Formula	Space group	Case	Theory	Remark	Highest optical phonon frequency at Γ [cm⁻¹]
B<sub>3</sub>AlP<sub>3</sub>As	#38	under 1.5 GPa	HSE06	without LO-TO splitting	733